Simulation summary

Crystal, Symmetry, Case, Functional, Remark, Result
GeSiO4, Cmmm, "+2% biaxial strain in the (001) plane, other dimensions held", DFT-PBEsol, -, calculated energy band gap 2.47 eV
BaCaTi2O6, P4/mmm, +1% uniaxial strain along [110], rVV10, -, E_strained − E_unstrained 0.990 meV atom⁻¹; uniaxial stress (tension positive) 2.692 GPa
CdAlInTe4, I-4, external pressure of 2 GPa, HSE06@PBE, -, calculated lowest direct bandgap 1.732 eV
YSc2GaN4, C2/m, -, DFT (LDA), -, formation energy from the elements -1.90 eV/atom
BaCa2As2, Cmc21, -, DFT (LDA), doubtful: it includes the strain energy of another functional's geometry, formation energy from the elements -1.18 eV/atom
TiMn2, P63/mmc, ε_biax = +2.4% in the (0001) plane, DFT-PBE, -, electronic density of states near the Fermi level (within about 0.4 eV) 1.303 states/eV per atom; spin polarisation of the electronic states near the Fermi level 17.00 %; E_strained − E_unstrained 13.82 meV atom⁻¹; mean biaxial stress (tension positive) 6.953 GPa
Zr2CrSi6, C222, "biaxially strained by -3.6% in the (100) plane, cell otherwise fixed", MACE-MPA-0 (machine-learned potential), -, E_strained − E_unstrained 55.76 meV atom⁻¹; mean biaxial stress (tension positive) -18.21 GPa
KAlF4, I-4m2, -, DFT-PBE, -, directionally averaged hole effective mass (harmonic mean) 4.200 m0; polycrystalline shear modulus in the Voigt-Reuss-Hill approximation 4.55 GPa; modulus of elasticity (Hill average) 12.57 GPa; elastic stiffness c11 30.95 GPa; elastic stiffness c12 22.26 GPa